According to GGA-PBEsol, PdNi [P-6m2, hexagonal] has a volume per atom of 12.7 Å3/atom. At the GGA-PBE level, HfScN2F [P-6m2, hexagonal] shows a density of 6.711 g/cm³, a mean nearest-neighbour (NN) spacing of 2.086 Å, a lattice parameter along the a axis of 3.423 Å, a c-axis length of 6.595 Å and a mean distance between the scandium site and the 5 closest atoms of 2.017 Å.